transition-state theory with Eckart tunneling on ωB97M-V//ωB97X-D3(BJ) predicts that the bimolecular gas-phase exchange Ti(CH3)Cl3 + AlH(CH3)2 → TiHCl3 + Al(CH3)3 (remark: not checked against measurements; overstated, as the saddle lies below the reactants) has a decadic logarithm of the fraction of reactive collisions in the infinite-pressure limit at 100 °C of -5.8, a decadic logarithm of the fraction of reactive collisions in the infinite-pressure limit at 200 °C of -5.9, a decadic logarithm of the fraction of reactive collisions in the infinite-pressure limit at 300 °C of -6.0 and a decadic logarithm of the fraction of reactive collisions in the infinite-pressure limit at 400 °C of -6.0.

transition-state theory with Eckart tunneling on ωB97M-V//ωB97X-D3(BJ) (ωB97X-V for some structures) gives the gas-phase addition WOF4 + HF → W(OH)F5 (remark: not checked against measurements; may be far slower at low pressure) a decadic logarithm of the fraction of reactive collisions in the infinite-pressure limit at 100 °C of -12.3, a decadic logarithm of the fraction of reactive collisions in the infinite-pressure limit at 200 °C of -10.6, a decadic logarithm of the fraction of reactive collisions in the infinite-pressure limit at 300 °C of -9.4 and a decadic logarithm of the fraction of reactive collisions in the infinite-pressure limit at 400 °C of -8.6.

transition-state theory with Eckart tunneling on ωB97M-V//ωB97X-D3(BJ) predicts that the bimolecular gas-phase abstraction step NH2 + Ga(C2H5)3 → NH3 + Ga(CH3CH)(C2H5)2 (remark: overstated, as the saddle lies below the reactants) has a decadic logarithm of the fraction of reactive collisions in the infinite-pressure limit at 100 °C of -3.1, a decadic logarithm of the fraction of reactive collisions in the infinite-pressure limit at 200 °C of -3.3, a decadic logarithm of the fraction of reactive collisions in the infinite-pressure limit at 300 °C of -3.4 and a decadic logarithm of the fraction of reactive collisions in the infinite-pressure limit at 400 °C of -3.4.

transition-state theory with Eckart tunneling on ωB97M-V//ωB97X-D3(BJ) (ωB97X-V for some structures) predicts that the bimolecular gas-phase exchange RuCl2(CO)3 + Al(CH3)3 → Ru(CH3)Cl(CO)3 + Al(CH3)2Cl (remark: not checked against measurements; in ωB97M-V at 300 °C it's limited by collisions, so only an upper bound; overstated, as the saddle lies below the reactants; the pair may be trapped as a complex) has a decadic logarithm of the fraction of reactive collisions in the infinite-pressure limit at 100 °C of 0.0, a decadic logarithm of the fraction of reactive collisions in the infinite-pressure limit at 200 °C of 0.0, a decadic logarithm of the fraction of reactive collisions in the infinite-pressure limit at 300 °C of 0.0 and a decadic logarithm of the fraction of reactive collisions in the infinite-pressure limit at 400 °C of 0.0.

transition-state theory with Eckart tunneling on ωB97M-V//ωB97X-D3(BJ) gives the gas-phase reaction Ru(C2H5)Cp(CO)2 + Si(CH3)(OSiH3)3 → Ru(CH3)Cp(CO)2 + Si(OSiH3)3(CH2CH3) (second reactant: a molecular model of a methyl; surface modeled: a low-k organosilicate) (remark: not checked against measurements; part of the path wasn't followed, so the barrier may be higher; another path may be far faster) a decadic logarithm of the fraction of reactive collisions in the infinite-pressure limit at 100 °C of -47.7, a decadic logarithm of the fraction of reactive collisions in the infinite-pressure limit at 200 °C of -39.3, a decadic logarithm of the fraction of reactive collisions in the infinite-pressure limit at 300 °C of -33.8 and a decadic logarithm of the fraction of reactive collisions in the infinite-pressure limit at 400 °C of -29.9.

transition-state theory with Eckart tunneling on ωB97M-V//ωB97X-D3(BJ) gives the gas-phase reaction Rh(CH2CHCH2)(CO)2 + HBr → RhBr(CO)2 + CH3CHCH2 (remark: this method missed its lab check on rates) a decadic logarithm of the fraction of reactive collisions in the infinite-pressure limit at 100 °C of -10.9, a decadic logarithm of the fraction of reactive collisions in the infinite-pressure limit at 200 °C of -9.5, a decadic logarithm of the fraction of reactive collisions in the infinite-pressure limit at 300 °C of -8.6 and a decadic logarithm of the fraction of reactive collisions in the infinite-pressure limit at 400 °C of -7.9.

transition-state theory with Eckart tunneling on ωB97M-V//ωB97X-D3(BJ) gives the gas-phase oxidative addition of CH3CH2I to IrH(PF3)3 to form IrH(C2H5)I(PF3)3 (remark: this method missed its lab check on rates; may be far slower at low pressure; backside and radical paths weren't searched) a decadic logarithm of the fraction of reactive collisions in the infinite-pressure limit at 100 °C of -16.4, a decadic logarithm of the fraction of reactive collisions in the infinite-pressure limit at 200 °C of -14.4, a decadic logarithm of the fraction of reactive collisions in the infinite-pressure limit at 300 °C of -13.1 and a decadic logarithm of the fraction of reactive collisions in the infinite-pressure limit at 400 °C of -12.2.

transition-state theory with Eckart tunneling on ωB97M-V//ωB97X-D3(BJ) gives the gas-phase reaction TaF5 + HBr → TaBrF4 + HF (remark: this method missed its lab check on rates) a decadic logarithm of the fraction of reactive collisions in the infinite-pressure limit at 100 °C of -7.0, a decadic logarithm of the fraction of reactive collisions in the infinite-pressure limit at 200 °C of -6.3, a decadic logarithm of the fraction of reactive collisions in the infinite-pressure limit at 300 °C of -5.8 and a decadic logarithm of the fraction of reactive collisions in the infinite-pressure limit at 400 °C of -5.5.